Simulation summary

rhombohedral I4 Mn1 Ni1 (space group R-3m); r2SCAN+U+rVV10; CBM effective mass: 2.50 m0
tetragonal Dy1 Ni1 Sb2 (space group P4/nmm); DFT-r2SCAN; position of the reflectivity dip: 560 nm; reflectance R(λ$_{dip}$): 40 %
monoclinic In2 Se6 Ta2 Ti1 (space group C2/m); r2SCAN+rVV10; interband part of Im ε(ω) at a photon energy of 3 eV: 7.3; interband part of Im ε(ω) at a photon energy of 5 eV: 9.6
FrAlCr2O8 (space group P-3m1); r2SCAN+U; V$_{zz}$ at the Fr nucleus: -0.21 ×10²¹ V/m²; electric field gradient asymmetry η at the francium nucleus: 0.00; V$_{zz}$ at the Al nucleus: 0.02 ×10²¹ V/m²; electric field gradient asymmetry η at the aluminum nucleus: 0.00; magnitude of the Al quadrupole coupling constant: 0.070 MHz; highest nuclear quadrupole resonance frequency of aluminum: 0.021 MHz